Computed values

Fe2Co5Pt (R3m) / EAM (force field) / arithmetic mean of the Voigt and Reuss shear moduli 48.91 GPa / modulus of elasticity (Hill average) 133.5 GPa / stiffness matrix element C11 255.2 GPa / stiffness matrix element C12 128.1 GPa / stiffness matrix element C13 104.9 GPa / stiffness matrix element C33 288.5 GPa
MnCoAlB$_2$ (Amm2) / SevenNet-l3i5 (machine-learned potential) / arithmetic mean of the Voigt and Reuss shear moduli 89.54 GPa / modulus of elasticity (Hill average) 240.6 GPa / polycrystalline Poisson's ratio ν (Hill average) 0.344 / longitudinal wave velocity of the polycrystalline aggregate 7.958 km/s / aggregate shear-wave velocity V$_S$ 3.885 km/s / elastic Debye temperature θ$_D$ 622.5 K
V$_3$Cr$_4$W (Im$\bar{3}$m) / MACE-MPA-0 (machine-learned potential) / arithmetic mean of the Voigt and Reuss shear moduli 109.1 GPa / modulus of elasticity (Hill average) 290.4 GPa / stiffness matrix element C11 507.9 GPa / stiffness matrix element C12 175.9 GPa / stiffness matrix element C44 81.81 GPa / maximum zone-centre phonon frequency ω$_{max}$ of the modelled cell 346.8 cm⁻¹
Nb$_2$TeS$_2$ (Cm) / MACE-MPA-0 (machine-learned potential) (remark: doubtful: it relaxed to a cell whose proportions differ from the given one's by over 8%) / arithmetic mean of the Voigt and Reuss shear moduli 15.98 GPa / modulus of elasticity (Hill average) 40.06 GPa / maximum zone-centre phonon frequency ω$_{max}$ of the modelled cell 341.7 cm⁻¹ / formation energy referenced to the C2/m phases of Nb$_2$Te$_3$ and Nb$_2$S$_3$ 46.89 meV atom⁻¹ / polycrystalline Poisson's ratio ν (Hill average) 0.254 / longitudinal wave velocity of the polycrystalline aggregate 3.001 km/s
Ca$_5$YAg$_3$ (Amm2) / PET-OMat-S (machine-learned potential) / arithmetic mean of the Voigt and Reuss shear moduli 11.49 GPa / modulus of elasticity (Hill average) 30.73 GPa / maximum zone-centre phonon frequency ω$_{max}$ of the modelled cell 198.6 cm⁻¹ / formation energy referenced to the P$\bar{6}$2m phases of Ca$_2$Ag and Y$_2$Ag 30.50 meV atom⁻¹ / polycrystalline Poisson's ratio ν (Hill average) 0.338 / longitudinal wave velocity of the polycrystalline aggregate 3.540 km/s
Ca$_3$YHf$_2$As$_6$ (C2/m) / MACE-MPA-0 (machine-learned potential) / arithmetic mean of the Voigt and Reuss shear moduli 38.80 GPa / modulus of elasticity (Hill average) 97.54 GPa / polycrystalline Poisson's ratio ν (Hill average) 0.257 / longitudinal wave velocity of the polycrystalline aggregate 4.485 km/s / aggregate shear-wave velocity V$_S$ 2.566 km/s / elastic Debye temperature θ$_D$ 294.9 K
SrCaSn (F$\bar{4}$3m) / PET-OMAD-S (machine-learned potential) / arithmetic mean of the Voigt and Reuss shear moduli 10.32 GPa / modulus of elasticity (Hill average) 27.53 GPa / stiffness matrix element C11 47.78 GPa / stiffness matrix element C12 17.55 GPa / stiffness matrix element C44 7.96 GPa / polycrystalline Poisson's ratio ν (Hill average) 0.334
Ru$_6$Pt (C2/m) / PET-OMAD-S (machine-learned potential) / arithmetic mean of the Voigt and Reuss shear moduli 194.0 GPa / modulus of elasticity (Hill average) 483.3 GPa / polycrystalline Poisson's ratio ν (Hill average) 0.246 / longitudinal wave velocity of the polycrystalline aggregate 6.407 km/s / aggregate shear-wave velocity V$_S$ 3.721 km/s / elastic Debye temperature θ$_D$ 515.4 K
CdSn$_3$Te$_4$ (Pm$\bar{3}$m) / GGA-PBEsol / arithmetic mean of the Voigt and Reuss shear moduli 26.96 GPa / modulus of elasticity (Hill average) 68.50 GPa / formation energy referenced to the Fm$\bar{3}$m phases of SnTe and CdTe -4.120 meV atom⁻¹ / polycrystalline Poisson's ratio ν (Hill average) 0.270 / longitudinal wave velocity of the polycrystalline aggregate 3.552 km/s / aggregate shear-wave velocity V$_S$ 1.993 km/s
Cd$_2$HgS$_3$ (Cmc2$_1$) / HSE / arithmetic mean of the Voigt and Reuss shear moduli 18.34 GPa / modulus of elasticity (Hill average) 49.87 GPa / polycrystalline Poisson's ratio ν (Hill average) 0.360 / longitudinal wave velocity of the polycrystalline aggregate 3.856 km/s / aggregate shear-wave velocity V$_S$ 1.806 km/s / elastic Debye temperature θ$_D$ 205.2 K
CeU$_3$B$_3$C$_5$ (Pmm2) / SevenNet-0 (machine-learned potential) / arithmetic mean of the Voigt and Reuss shear moduli 74.50 GPa / modulus of elasticity (Hill average) 194.8 GPa / maximum zone-centre phonon frequency ω$_{max}$ of the modelled cell 1003 cm⁻¹ / polycrystalline Poisson's ratio ν (Hill average) 0.307 / longitudinal wave velocity of the polycrystalline aggregate 4.946 km/s / aggregate shear-wave velocity V$_S$ 2.609 km/s
Co$_2$Pt$_2$Ni$_3$ (R3m) / EAM (force field) / arithmetic mean of the Voigt and Reuss shear moduli 58.27 GPa / modulus of elasticity (Hill average) 158.1 GPa / stiffness matrix element C11 282.9 GPa / stiffness matrix element C12 150.5 GPa / stiffness matrix element C13 126.2 GPa / stiffness matrix element C33 283.8 GPa